NaAg2AlF6 in Fm-3m, under 3 GPa pressure by HSE06 -> calculated smallest direct gap 4.795 eV, hole mass (harmonic mean over directions) 3.310 m_e